DFT results

| Crystal | Case | Functional | Remark | Result |
|---|---|---|---|---|
| the gas-phase dissociative electron attachment e⁻ + [InCl3]2 → InCl3⁻ + InCl3 | - | r2SCAN-D4//ωB97X-D3(BJ) | not checked against measurements | thermochemical threshold energy at 0 K -1.21 eV |
| InGaZnO4 (amorphous, low density, 5.24 g/cm³) | O atom (bonded to 3 In and 1 Zn; 3.74 Å from the defect) at interstitial H (charge -1; as a hydroxyl; nearest metals Zn at 2.7 Å, In at 2.8 Å, Ga at 2.8 Å, In at 3.0 Å and Zn at 3.1 Å) | HSE06 on r2SCAN geometries | such values missed their lab check; a learned potential made the glass; metals trap two of the electrons, and in HSE06 such forms are almost never as stable as charge +1; includes a lasting rearrangement of the glass | quadrupole coupling C_Q of ¹⁷O 3.23 MHz |